DFT results

Compound; Space group; System; Theory; Theoretical band gap [eV]
Sc2O; P-3m1; (11-20) surface, 4.8 Å thick layer; LDA; 0.0
Nb2Co3Sn; -; (10-10) film, about 9 Å thick (on the ordered crystal's own axes), with Pt for the outermost Co; HSE06; 0.0
MoNi3; Pmmn; (001) surface, 8.8 Å thick layer; HSE06; 0.0
Cd2ZnSe3; -; thin (110)-oriented layer, approximately 8 Å in thickness, {21-30}-oriented in the parent hexagonal frame, sulfur in place of the outermost selenium; HSE06; 2.7